Formula & Symmetry & System & Functional & Remark & Result \\
\hline
α-cristobalite SiO2(101) with 4.9 single Si-OH groups per nm² & - & reaction O-H* + VOCl3 → O-VOCl2* + HCl (first ligand exchange), surface supercell of 1.63 nm² & transition-state theory on ωB97M-V//r²SCAN+rVV10 & r2SCAN+rVV10 missed its lab check on barriers & lg(r/s⁻¹) per free surface site, gas → TS, 1 Torr, 100 °C -1.9; lg(r/s⁻¹) per free surface site, gas → TS, 1 Torr, 200 °C -1.5; lg(r/s⁻¹) per free surface site, gas → TS, 1 Torr, 300 °C -1.3; lg(r/s⁻¹) per free surface site, gas → TS, 1 Torr, 400 °C -1.0; log10 k_ads→TS (k in s⁻¹) at 100 °C 4.6; log10 k_ads→TS (k in s⁻¹) at 200 °C 6.2 \\
amorphous Ga2O3 (a-Ga2O3) & - & O atom (bonded to 4 Ga; to 3 Ga without the defect; 2.65 Å from the defect) at interstitial H (charge -1; as a hydroxyl; nearest metals Ga at 2.4 Å, Ga at 2.4 Å, Ga at 2.8 Å, Ga at 3.2 Å and Ga at 3.4 Å) & HSE06 on r²SCAN geometries & such values missed their lab check; a learned potential made the glass; metals trap two of the electrons, and in HSE06 such forms are almost never as stable as charge +1; includes a lasting rearrangement of the glass & electric quadrupole coupling constant C_Q of the O-17 nucleus 3.89 MHz \\
the gas-phase dissociative electron attachment e⁻ + GaBr3(CO) → GaBr2(CO) + Br⁻ & - & - & B2GP-PLYP-D3(BJ)//ωB97X-D3(BJ) & not checked against measurements & thermodynamic threshold energy at 0 K 0.39 eV \\
pair of neutral Fe and Br atoms in vacuum & - & different orbitals for different spins, lowest state found & scalar-relativistic r²SCAN & - & number of unpaired electrons (nα − nβ) at r = 1.2 Å 3; number of unpaired electrons (nα − nβ) at r = 1.3 Å 3; number of unpaired electrons (nα − nβ) at r = 1.4 Å 3; number of unpaired electrons (nα − nβ) at r = 1.5 Å 3; number of unpaired electrons (nα − nβ) at r = 1.6 Å 3; number of unpaired electrons (nα − nβ) at r = 1.8 Å 3 \\
diamond-cubic Ge & Fd-3m & interstitial Al, in the lowest form on its migration path & DFT-HSE06 & the same calculation in r2SCAN missed its lab check & relaxation volume of the defect with charge +1, electron chemical potential at the VBM 21.7 Å³; ΔV_rel (q = +1, EF = EC) 29.8 Å³ \\
HI/Si(100)-(2×1) with OH and H on opposite ends of each dimer and every OH on the same side of the row & - & coverage 0.85 per nm², reacted: split into I (on Si) and H (on Si), 1 I-H bond opened & r²SCAN+rVV10 & not checked against measurements; other products may be lower & energy of reactive adsorption from the gas phase, negative for exothermic adsorption -0.60 eV \\
gas-phase DEA reaction HfCl3(OAc) + e⁻ → HfCl2(OAc) + Cl⁻ & - & - & B2GP-PLYP-D3(BJ)//ωB97X-D3(BJ) & not checked against measurements & thermodynamic threshold energy at 0 K 1.75 eV \\
NH2 adsorbed on Ru(0001) precovered with 1.9 chd per nm² & - & 1.59 nm² cell, chd: 1,3-cyclohexadiene & optB88-vdW//rev-vdW-DF2 & the same calculation in rev-vdW-DF2 missed its lab check on clean surfaces & formation energy referenced to gas-phase NH3 and H2 -0.68 eV \\
RhCp(CO)2 adsorbed on Rh(111) precovered with 5.7 NH per nm² & - & A = 1.57 nm² & optB88-vdW//rev-vdW-DF2 & the same calculation in rev-vdW-DF2 missed its lab check on clean surfaces & adsorption energy E_ads (negative = bound) -2.49 eV \\
clean tungsten (110) surface & - & reaction SiH2(NEt2)2 → SiH(NEt2)2* + H* (SiH2(NEt2)2 = bis(diethylamino)silane) at a full inhibitor layer of (dimethylamino)trimethylsilane (bound by SiMe3(NMe2) → SiC5H14N* + ½ H2; 2.0 per nm²), supercell area 1.48 nm², p_gas = 10 Pa & transition-state theory on optB88-vdW//r²SCAN+rVV10 & not checked against measurements; from a constrained structure, not a true saddle; the inhibitors move aside, over an unknown barrier; the top may be a constrained point on the way into the layer; with estimated vibrations & log10 of the rate constant from the adsorbed state in s⁻¹ at 250 °C 6.0 \\
beta-N4Si3 & - & phosphorus–oxygen defect pair (P_Si–O_i), minimum-energy configuration at every charge state & DFT-HSE06 & the pair may not be bound; not checked against measurements & min eig(Pij), elastic dipole tensor, q = +1, EF − E_VBM = 0 (positive for expansion) -1.3 eV; elastic dipole P_mid (intermediate eigenvalue, positive for outward expansion of the crystal), charge +1, EF = VBM 1.8 eV; highest principal component of the elastic dipole tensor, P_max (charge state +1, Fermi level at the valence band maximum, positive for expansion of the host) 16.6 eV \\
clean amorphous InGaZnO4 surface & - & C atom (bonded to O and Co, and to O of the surface) of intact adsorbed CoCp(CO)2, coverage 0.86 × 10¹⁴ cm⁻² & r²SCAN on r²SCAN+rVV10 geometries & one small patch, and a learned potential made the glass; a bond of the surface opens; less sure, as electrons probably drifted into a level that the hole pulls down & atoms-in-molecules (AIM) charge on C with the core vacancy present and its charge counted 0.40 e; extra electrons in the adsorbate's Bader volumes with the core hole relative to the ground state (overestimate of charge transfer) 0.84 \\
RuAl(110) (clean surface) & - & Ti atom (in I3Ti; bonded to 3 I, and to 2 Ru and 2 Al of the surface) of reacted TiI4 (split into I3Ti (on Al and Ru) and I (on Al and Ru)), coverage 1.00 × 10¹⁴ cm⁻² & r²SCAN ΔSCF on r²SCAN+rVV10 geometries & not checked against measurements; other products may be lower; less sure for a transition metal in a compound & core-level Ti 2p3/2 binding-energy shift (relative to Ti bonded to 4 I in gaseous titanium tetraiodide, after adding the adsorbate-free surface's work function) -3.86 eV; initial-state part of the Ti 2p3/2 shift (relative to Ti bonded to 4 I in gaseous titanium tetraiodide, after adding the adsorbate-free surface's work function) -1.29 eV; final-state (screening) part of the Ti 2p3/2 shift (relative to Ti bonded to 4 I in gaseous titanium tetraiodide, after adding the adsorbate-free surface's work function) -2.57 eV \\
Ni(PF3)4 on the Ni/Si-terminated (111) surface of NiSi at an initial H coverage of 2.6 atoms nm⁻² & - & A = 1.54 nm² & rev-vdW-DF2 & this method missed its lab check on clean surfaces & adsorption energy E_ads (negative = bound) -0.52 eV; ΔE_ads relative to the clean surface (positive = weaker adsorption) 0.01 eV \\
hydroxylated monoclinic HfO2(-111), with 2.3 terminal OH and 2.3 bridging OH per nm² & - & band of the rock of CH3 bonded to Si (the higher in wavenumber of 2 such; 3 modes per cell) at the reacting site after the step O-H* + SiMe2(NMe2)2 → O-SiMe2(NMe2)* + HNMe2, 1.3 nm² cell & r²SCAN+rVV10 & such values missed their lab check in r2SCAN+rVV10; the product may have lower forms & minimum harmonic wavenumber among the band's modes 785 1/cm; harmonic wave number of the uppermost mode in the band 836 1/cm; harmonic vibrational frequency for an electric field normal to the surface 796 1/cm; infrared absorption wavenumber (harmonic approx., in-plane field) 820 1/cm \\
MgF2(110) slab & - & top Mg atom (originally bonded to 5 F) carrying 2 Br (the surface has 2 F fewer), cell area 1.58 nm² & r²SCAN+rVV10 & a state may be metastable & QTAIM charge of the Mg atom 1.77 e; total Bader charge of the ligands -1.63 e; Δz(Mg), outward positive 0.12 Å; d_min(Mg–surface) 1.94 Å; residual coordination number of the Mg atom to the surface 4 \\
gaseous Pd(hfac)2⁺ & - & doublet, cation of: bis(hexafluoroacetylacetonato)palladium & ωB97X-D3(BJ) & - & Hirshfeld charge of the palladium atom 0.74 e; least positive Hirshfeld charge on one hexafluoroacetylacetonato ligand -0.13 e; most positive Hirshfeld charge on one hexafluoroacetylacetonato ligand 0.38 e; Hirshfeld atomic spin population of palladium 0.06; lowest Hirshfeld spin population on one hexafluoroacetylacetonato ligand 0.01; highest Hirshfeld spin population on one hexafluoroacetylacetonato ligand 0.93 \\
bare Ru(0001) vs. a-HfO2 (6.7 OH/nm²) & - & initial uptake of tetrakis(dimethylamido)hafnium after the inhibitor butylphosphonic acid (100 Pa; a full layer wherever it stays), precursor pressure of 10 Pa & transition-state theory on rev-vdW-DF2//r²SCAN+rVV10 (no better than guessing on published processes) & this method missed its lab check on sticking probabilities; first steps on ideal surfaces, not a film's selectivity; one patch of a glass that a learned potential made; this approach missed its lab check on selectivity; uptake on HfO2 is rough; uptake on Ru(0001) may be too low & log10 of the relative uptake rate on Ru(0001) versus HfO2 at 150 °C -63.6; log10 of the relative uptake rate on Ru(0001) versus HfO2 at 250 °C -51.3 \\
gas-phase DEA reaction TiCl(OH)2 + e⁻ → Ti(OH)2 + Cl⁻ & - & - & r²SCAN-D4//ωB97X-D3(BJ) & not checked against measurements & thermodynamic threshold energy at 0 K 1.40 eV \\
GaN with dual cation substitution by Zn (16.7%) and Ta (8.33%) in the layered-hexagonal (h-BN-type) phase, layers held planar & - & fully relaxed, single Ga36Zn8Ta4N48 SQS & DFT-PBEsol & not checked against measurements & lattice constant a 3.350 Å; lattice constant c 4.678 Å \\
Pca2₁ ZrO2 with 6.25% Mg on cation sites, compensated by vacancies on 3.12% of O sites & - & zero stress, single Zr30Mg2O62 SQS, homogeneous polarization switching via the tetragonal phase & r²SCAN+rVV10 & this method missed its lab check; real films switch at far lower fields & forward intrinsic coercive field (maximum-slope estimate from the switching path) 5.5 MV/cm; ideal coercive field from the steepest point of the switching energy profile, backward 4.6 MV/cm \\
bare GaAs(111)B surface in its (2×2) phase & - & reaction H2(g) → H* + H* (dissociative adsorption) at two atoms of one trimer (bare As and bare As), surface supercell of 1.66 nm² & HSE06-D3(BJ)//r²SCAN+rVV10 & not checked against measurements & binding energy before reaction (negative if bound) -0.08 eV; reaction energy ΔE, separated reactants → product 0.08 eV \\
interfacial Al in the Ru(0001)/Ti-TiN(111) coincidence interface (Ti-terminated TiN) & - & most open Ru site, solute density 1/1.01 nm⁻², coincidence cell 16:13, twist 13.9°, ε(TiN) = 0.3%, 0.3% & DFT-r2SCAN & not checked against measurements; an idealized interface, with no sites tried inside the TiN & segregation energy ΔE_seg from a bulk Ru substitutional site (negative if bound) -0.20 eV \\
fluorine substituting for oxygen in amorphous indium gallium oxide with In:Ga = 1:2 & - & charge -1, as a fluoride ion, with two electrons trapped near it, with F bonded to Ga at 2.00 Å, In at 2.24 Å, In at 2.27 Å & DFT-r2SCAN & a learned potential made the glass; in a larger cell the conduction band may take its electrons & highest harmonic frequency from a partial Hessian of the defect atoms only 396 1/cm; Bader charge on that F atom -0.81 e \\
SiF2(CH3)2* fragmentation step giving SiF2CH3* + CH3* on an Mo(110) slab & - & - & harmonic transition-state theory on rev-vdW-DF2 & this method missed its lab check on barriers; DFT didn't follow the whole path & lg(k_fwd/s⁻¹) at 200 °C 5.3; lg(k_fwd/s⁻¹) at 300 °C 6.2; lg(k_fwd/s⁻¹) at 400 °C 6.9; log10 kb (s⁻¹ per site, unit coverages) at 300 °C -2.1; log10 γ at 300 °C, γ = reaction probability per gas-surface collision -6.0 \\
gas-phase dissociative ionization e⁻ + BEt2Cl → BEtCl⁺ + C2H5 + 2 e⁻ & - & - & PBE0-D3(BJ)//ωB97X-D3(BJ) & not checked against measurements & thermodynamic threshold energy at 0 K 10.82 eV \\
the aqueous reaction Si(NH2)2(SiH3)(NHSiH3) + H3PO4 → SiH3(NH2) + Si(NH2)2(SiH3)(OP(O)(OH)2) & - & undissociated molecules at 1 mol/L in pure water, no explicit solvent & PBE0-D3(BJ)/SMD//B3LYP-D4 & checked against only a few measurements & ΔG_rxn at 25 °C -61.8 kJ/mol \\
antiparallel bilayer of SnSe2 with its upper layer shifted 1/6 of the cell's long diagonal from AbC CbA stacking & - & at +4% biaxial strain, sites lettered from the bottom, anions in capitals, AbC AcB is at 1/3 & r²SCAN+rVV10 & not checked against measurements & energy referenced to the AbC AcB stacking order 76.48 meV per unit cell; vertical distance between the nearest atomic planes of adjacent layers 3.548 Å; electrostatic potential offset between vacuum plateaus (top minus bottom) 6.9 mV \\
pair of neutral Sn and W atoms in vacuum & - & different orbitals for different spins, lowest state found & scalar-relativistic CCSD(T) & unlike r2SCAN's & number of unpaired electrons (nα − nβ) at r = 1.2 Å 0.00; number of unpaired electrons (nα − nβ) at r = 1.6 Å 2; number of unpaired electrons (nα − nβ) at r = 2.2 Å 2 \\
SiBr2N(CH3)2(ads) → N(CH3)2(ads) + SiBr2(ads) on Si-terminated t-MoSi2(112) & - & - & harmonic transition-state theory on RPBE//rev-vdW-DF2 & - & lg(k_fwd/s⁻¹) at 200 °C 11.7; lg(k_fwd/s⁻¹) at 300 °C 11.9; lg(k_fwd/s⁻¹) at 400 °C 12.1; log10 kb (s⁻¹ per site, unit coverages) at 300 °C 7.8 \\
(0001) GaN capped with Al2O3 & - & O atom (bonded to 3 Al at 1.73 to 1.89 Å; 2.2 Å from the defect's centre; 3.0 Å into the amorphous Al2O3 from the interface at the Ga face (0001) of GaN) at an O vacancy (charge 0; 3.6 Å into the amorphous Al2O3 from the interface at the Ga face (0001) of GaN) in a stack & PBEsol ΔSCF on HSE06 geometries & atoms' shifts narrowly missed their lab check; one small model of the interface; the glass has partly ordered & EB(O 1s, with defect) − EB(O 1s, same atom without defect) 0.14 eV; contribution of initial-state effects to the oxygen 1s XPS shift compared with the same atom without the defect 0.33 eV; final-state (screening) contribution to the O 1s binding energy shift relative to the same atom in the defect-free structure -0.19 eV \\
aqueous conversion of [Ti(OH)4(H2O)]⁻ (trigonal bipyramidal, doublet) to [Ti(OH)4]⁻ (tetrahedral, doublet) & - & mass-balanced with liquid-phase water & LC-ωPBE-D3(BJ)/SMD//B3LYP-D4 with no outer waters & not checked against measurements & standard-state Gibbs free energy change (25 °C) -1.2 kJ/mol \\